{"formula": "Ca3Mg2Zn2", "case": "slab cut parallel to the (100) plane, slab thickness of about 11 Å, surface indexed in the ordered cell", "xc": "vdW-DF3-opt2", "work function [eV]": 3.36}
{"formula": "(111)-oriented Cl6NbRb2 surface", "sg": "Fm-3m", "case": "5.7 Å thick", "xc": "PBEsol", "work function [eV]": 3.92}
{"formula": "PtNiAl2", "case": "(110) film, about 8 Å thick, with Ti for the outermost Al", "xc": "r²SCAN", "work function [eV]": 4.14}
{"formula": "(100)-oriented Ge2IrPd surface", "sg": "Pmn2_1", "case": "5.4 Å thick", "xc": "HISS+SOC", "work function [eV]": 4.78}
{"formula": "(010)-oriented Ir5Ti6W surface", "sg": "Cmmm", "case": "12.9 Å thick", "xc": "HSE06", "work function [eV]": 4.64}
{"formula": "(100)-oriented Ag2Au2BiSn surface", "sg": "I4mm", "case": "8.3 Å thick", "xc": "r²SCAN+SOC", "work function [eV]": 4.28}
{"formula": "(110)-oriented Co4NiRu surface", "sg": "Amm2", "case": "5.3 Å thick", "xc": "WC", "work function [eV]": 4.25}
{"formula": "NbW2MoS8", "sg": "Pm", "case": "sheet, 1 layer", "xc": "HSE06+D3(BJ)", "work function [eV]": 6.08}
{"formula": "(11-20)-oriented CuSiSr2 surface", "sg": "R3m", "case": "4.2 Å thick", "xc": "PBEsol", "work function [eV]": 2.76}
{"formula": "(101)-oriented GaPt4Sn surface", "sg": "P4/mmm", "case": "3.4 Å thick", "xc": "HSE06", "work function [eV]": 5.10}
{"formula": "CoCu2Ni3", "case": "slab cut parallel to the (0001) plane, thickness ~12 Å, Pd replacing the outermost Ni atoms", "xc": "HSE06", "remark": "doubtful: the run may have ended in a false, metastable or unconverged electronic or spin state", "work function [eV]": 4.83}
{"formula": "RuZn3", "case": "slab cut parallel to the (100) plane, thickness t ≈ 7 Å", "xc": "PBEsol", "work function [eV]": 4.42}
{"formula": "Ca2LaAu2", "case": "(101) film, about 8 Å thick (on the ordered crystal's own axes)", "xc": "r²SCAN", "work function [eV]": 2.90}
{"formula": "manganese disilicide", "case": "slab cut parallel to the (001) plane, thickness ~15 Å, Au replacing the outermost Si atoms", "xc": "HSEsol", "remark": "doubtful", "work function [eV]": 4.85}
{"formula": "LaIrSn", "sg": "P-62m", "case": "(10-10) surface, 6.4 Å film", "xc": "PBEsol", "work function [eV]": 2.58}
{"formula": "(10-10)-oriented CuPd2Sc3 surface", "sg": "P-3m1", "case": "11.9 Å thick", "xc": "HSE06", "work function [eV]": 3.29}